Crystal  Case  Functional  Remark  Result
C substituting for Si at the coincidence interface of tetragonal MoSi2(110) with Ta-terminated WC-type TaN(0001)  one solute atom per 0.71 nm², matched at 4:9 surface cells, rotated by 0.1°, TaN strained by 2.8% and 2.5%  RPBE  not checked against measurements; an idealized interface, with no sites tried inside the TaN; the solute relaxes over 1 Å off that site  min E<sub>seg</sub> vs. substitutional solute in bulk MoSi<sub>2</sub> (E<sub>seg</sub> < 0: segregation favored) -2.38 eV
S_Si substitution at the coincidence-site-lattice interface between tetragonal MoSi<sub>2</sub>(110) and a graphene bilayer  solute at the most compressed Si position (substitutional), 0.71 nm² per solute, 4:13 matched surface cells, 13.9° in-plane twist, 2.1% and 1.8% strain on graphene  r²SCAN+rVV10  not checked against measurements; an idealized interface, with no sites tried inside the graphene  ΔE<sub>seg</sub> from a substitutional site in bulk MoSi<sub>2</sub> (negative = attractive) -0.43 eV
sulfur substituting for silicon at the (211) twin boundary in C11b MoSi<sub>2</sub>  solute on the Si site 2.5 Å away from the interface plane, boundary area of 0.85 nm² per solute atom  DFT-r2SCAN  not checked against measurements  ΔE<sub>seg</sub> from a substitutional site in bulk MoSi<sub>2</sub> (negative = attractive) -0.22 eV